Simulation summary

Task: estimate the r²SCAN result for trigonal YThBe2Si2 [P-3m1].
Answer: D_calc 5.97 g cm⁻³, formation energy with respect to competing phases 5 meV atom⁻¹, cohesive energy E_c 5.19 eV/atom and DOS at the Fermi level 0.42 per eV per atom

Task: estimate the r²SCAN result for LiC5 [Cmmm].
Answer: calculated bandgap 0.00 eV

Task: estimate the r²SCAN result for the (001) facet of tetragonal ZrGa3 [I4/mmm].
Answer: surface energy per unit area 1.19 J m⁻²

Task: estimate the r²SCAN result for trigonal Ba2GaTaO6 [P-3m1].
Answer: D_calc 7.61 g cm⁻³, formation energy with respect to competing phases 15 meV atom⁻¹ and cohesive energy E_c 6.19 eV/atom

Q: What does r²SCAN give for the (211) facet of cubic SrMoO3 [Pm-3m]?
A: The surface energy per unit area is 1.54 J m⁻².

Q: What does r²SCAN give for LuWN3 [C2/c]?
A: The D_calc is 8.91 g cm⁻³, the formation energy with respect to competing phases is -76 meV atom⁻¹ and the cohesive energy E_c is 6.50 eV/atom.

Task: estimate the r²SCAN result for the (51-1) surface of Ca2MgMn2(CN2)5 [C2/m] (against: CdTe).
Answer: ionization potential (semilocal DFT) 4.28 eV and electron affinity (semilocal DFT) 1.62 eV

Q: What does r²SCAN give for hexagonal Ho(OH)3 [P6_3/m]?
A: The heat of formation is -2.12 eV/atom.